Computed values

* diffusion of Mo along the (10-12)[1-210] symmetric tilt GB in hcp Ru: GGA-PBEsol (remark: the same calculation in r2SCAN missed its lab check) segregation energy relative to the most stable site in bulk Ru (negative = favourable) -0.29 eV